Calculated properties

formula  space group  case  theory  remark  result
HfNbMo3  No. 160  -  DFT-HSE06  without LO-TO splitting  maximum zone-center phonon frequency (no LO-TO splitting) 238 cm-1
CoPt2NiSi2  No. 160  (0001)-plane biaxial strain: +0.75%  SevenNet-0 (machine-learned potential)  doubtful: it relaxed to a cell whose proportions differ from the given one's by over 8%  atomic volume 13.9 Å³ per atom